Within PBEsol on HSE06 geometries, a pair made of N replacing C and F replacing C in 4H-SiC (4H polytype, charge -1, spin 1/2, on the hexagonal site of C and the quasi-cubic site of C, about C1 symmetry, nucleus: C with 4 Si at 1.88 to 1.93 Å, 1.93 Å from the atom with the most spin) is found to have a ¹³C Fermi contact term a of 19.5 MHz, a dipolar part of the ¹³C hyperfine interaction, (A∥ − A<sub>iso</sub>)/2 of 2.59 MHz and a net unpaired spin inside the atomic Voronoi polyhedron of 0.037 electrons.